[r2SCAN meta-GGA] trigonal PbAgTeI in P3m1: volume = 35.5 Å3/atom
[r2SCAN meta-GGA] hexagonal CsBrCl4 in P6_3/mmc: volume = 35.0 Å3/atom
[r²SCAN+rVV10] cubic perovskite rubidium magnesium fluoride in Pm-3m: volume = 13.2 Å3/atom
[DFT (PBEsol)] monoclinic Sr2CO6Se in P2_1/m: volume = 14.1 Å3/atom
[r2SCAN meta-GGA] cubic Be4N2S in Fd-3m: volume = 8.6 Å3/atom
[r2SCAN meta-GGA] orthorhombic ReWB in Ima2: volume = 11.9 Å3/atom
[HSE06 hybrid DFT] monoclinic sodium antimonite (NaSbO2) in C2/c: volume = 16.4 Å3/atom
[r²SCAN+rVV10] orthorhombic Ca3GeSe4 in Pmn2_1: volume = 25.1 Å3/atom